First-principles data

When double perovskite Sr2FeMoO6 (I4/m) is calculated with DFT (r2SCAN), the computed band gap of the insulating spin channel is 2.01 eV.